DFT results

formula; symmetry; system; method; remark; result
zinc telluride (ZnTe); -; V_Zn–Al_Zn complex, charge -1, Cs symmetry, atom: the defect's Al, with 4 Te as neighbours; DFT-r2SCAN; -; "single-atom (Einstein) wavenumber (stiffest axis, with all other atoms held) 308 cm-1; single-atom (Einstein) wavenumber (middle axis, with all other atoms held) 274 cm-1; single-atom (Einstein) wavenumber (softest axis, with all other atoms held) 272 cm-1"
tungstenite (tungsten disulfide); P6_3/mmc; C_S–C_S complex, 2H polytype, at the measured lattice, charge 0, D3h symmetry, atom: one of the defect's two C, with 1 C and 3 W as neighbours; DFT-r2SCAN; -; "single-atom (Einstein) wavenumber (stiffest axis, with all other atoms held) 691 cm-1; single-atom (Einstein) wavenumber (middle axis, with all other atoms held) 688 cm-1; single-atom (Einstein) wavenumber (softest axis, with all other atoms held) 611 cm-1"
cubic boron nitride; -; C_B–Be_B complex, charge 0, Cs symmetry, atom: the defect's C, with 4 N as neighbours; HSE06 at r²SCAN's lattice; -; single-atom (Einstein) wavenumber (stiffest axis, with all other atoms held) 1017 cm-1
cadmium telluride (CdTe); -; H_i–Na_Cd complex, charge 0, C3v symmetry, atom: the defect's Na, with 6 Te, 3 Cd and 1 H as neighbours; DFT-r2SCAN; -; "single-atom (Einstein) wavenumber (stiffest axis, with all other atoms held) 179 cm-1; single-atom (Einstein) wavenumber (middle axis, with all other atoms held) 179 cm-1; single-atom (Einstein) wavenumber (softest axis, with all other atoms held) 121 cm-1"
2H-MoS2; P63/mmc; O on S's site next to O on S's site, 2H polytype, at the measured lattice, charge 0, D3h symmetry, atom: the other of the defect's two O, with 3 Mo and 1 O as neighbours; DFT-r2SCAN; -; "single-atom (Einstein) wavenumber (stiffest axis, with all other atoms held) 574 cm-1; single-atom (Einstein) wavenumber (middle axis, with all other atoms held) 452 cm-1; single-atom (Einstein) wavenumber (softest axis, with all other atoms held) 451 cm-1"
cubic yttrium oxide; -; H_i–N_O complex, charge 0, C1 symmetry, atom: the defect's H, with 1 N and 3 Y as neighbours; DFT-r2SCAN; -; "single-atom (Einstein) wavenumber (stiffest axis, with all other atoms held) 3172 cm-1; single-atom (Einstein) wavenumber (middle axis, with all other atoms held) 886 cm-1; single-atom (Einstein) wavenumber (softest axis, with all other atoms held) 694 cm-1"
monoclinic HfO2; P21/c; Ti on Hf's site next to interstitial N, charge +2, C1 symmetry, atom: the defect's N, with 2 O, 3 Hf and 1 Ti as neighbours; DFT-r2SCAN; -; "single-atom (Einstein) wavenumber (stiffest axis, with all other atoms held) 901 cm-1; single-atom (Einstein) wavenumber (middle axis, with all other atoms held) 763 cm-1; single-atom (Einstein) wavenumber (softest axis, with all other atoms held) 298 cm-1"
aluminum arsenide (AlAs); -; O_As, charge -1, Cs symmetry, atom: the defect's O, with 3 Al as neighbours; DFT-r2SCAN; -; "single-atom (Einstein) wavenumber (stiffest axis, with all other atoms held) 524 cm-1; single-atom (Einstein) wavenumber (middle axis, with all other atoms held) 379 cm-1; single-atom (Einstein) wavenumber (softest axis, with all other atoms held) 272 cm-1"
diamond-cubic Ge; Fd-3m; Si on Ge's site next to interstitial O, at the measured lattice, charge 0, Cs symmetry, atom: the defect's O, with 1 Si and 1 Ge as neighbours; DFT-r2SCAN; -; "single-atom (Einstein) wavenumber (stiffest axis, with all other atoms held) 915 cm-1; single-atom (Einstein) wavenumber (middle axis, with all other atoms held) 285 cm-1; single-atom (Einstein) wavenumber (softest axis, with all other atoms held) 129 cm-1"
4H-SiC; P63mc; C on Si's site next to C on Si's site, 4H polytype, charge +1, C1 symmetry, atom: the defect's C with the longer distance to its nearest C, with 4 C as neighbours; DFT-r2SCAN; -; "single-atom (Einstein) wavenumber (stiffest axis, with all other atoms held) 779 cm-1; single-atom (Einstein) wavenumber (middle axis, with all other atoms held) 694 cm-1; single-atom (Einstein) wavenumber (softest axis, with all other atoms held) 635 cm-1"
gallium arsenide (GaAs); -; H_i–V_Ga complex, charge -2, C3v symmetry, atom: the defect's H, with 1 As as neighbours; DFT-r2SCAN; -; "single-atom (Einstein) wavenumber (stiffest axis, with all other atoms held) 2152 cm-1; single-atom (Einstein) wavenumber (middle axis, with all other atoms held) 523 cm-1; single-atom (Einstein) wavenumber (softest axis, with all other atoms held) 519 cm-1"
wurtzite AlN; P63mc; B on Al's site next to interstitial N, charge +3, Cs symmetry, atom: the defect's N, with 2 N and 1 B as neighbours; DFT-r2SCAN; the structure may be metastable in r2SCAN; "single-atom (Einstein) wavenumber (stiffest axis, with all other atoms held) 1128 cm-1; single-atom (Einstein) wavenumber (middle axis, with all other atoms held) 949 cm-1; single-atom (Einstein) wavenumber (softest axis, with all other atoms held) 655 cm-1"
gallium nitride (GaN); -; N_i–B_Ga complex, charge 0, Cs symmetry, atom: the defect's N, with 1 N, 1 B and 1 Ga as neighbours; DFT-r2SCAN; -; "single-atom (Einstein) wavenumber (stiffest axis, with all other atoms held) 1051 cm-1; single-atom (Einstein) wavenumber (middle axis, with all other atoms held) 671 cm-1; single-atom (Einstein) wavenumber (softest axis, with all other atoms held) 270 cm-1"
bixbyite In2O3; Ia-3; N on O's site next to a vacancy of In, charge 0, C1 symmetry, atom: the defect's N, with 1 O and 1 In as neighbours; DFT-r2SCAN; -; "single-atom (Einstein) wavenumber (stiffest axis, with all other atoms held) 1081 cm-1; single-atom (Einstein) wavenumber (middle axis, with all other atoms held) 255 cm-1; single-atom (Einstein) wavenumber (softest axis, with all other atoms held) 234 cm-1"